Simulation summary

1. monoclinic (P21/c) HfO2 with Y on 12.5% of the cation sites and compensating vacancies on 3.12% of the O sites, with the dopants filling adjacent cation planes in turn, normal to the polar phase's b axis, stress-free, Hf28Y4O62 cell: r²SCAN+rVV10 effective CN of Y 6.1, average bond distance of Y to its bonded neighbors 2.234 Å, effective CN of Hf 6.6, average bond distance of Hf to its bonded neighbors 2.124 Å, effective CN of O 3.4, average bond distance of O to its bonded neighbors 2.134 Å
2. rutile TiO₂ with 1 Ti replaced by Y and 1 by Sb in a supercell of 16 formula units, lowest-energy configuration in the search, zero-stress geometry, symmetry Cm: r²SCAN+rVV10 (remark: not checked against measurements; the rutile cell can't hold a distortion that may lower it) effective coordination number (ECN) of yttrium 6, Δr_max(Y) from the ideal site 0.15 Å, average length of the bonds to antimony 1.980 Å, minimum first-shell bond length R_min of Sb 1.953 Å, effective coordination number (ECN) of antimony 6, Δr_max(Sb) from the ideal site 0.01 Å
3. non-polar orthorhombic HfO₂ (space group Pbcn) co-doped with 6.25 cat.% Y and 3.12 cat.% Mo, unstressed, disorder represented by a single Hf₂₉Y₂MoO₆₄ quasirandom cell: r²SCAN+rVV10 effective CN of Y 5.8, average bond distance of Y to its bonded neighbors 2.220 Å, effective CN of Hf 5.8, average bond distance of Hf to its bonded neighbors 2.079 Å, effective CN of Mo 5.3, average bond distance of Mo to its bonded neighbors 1.901 Å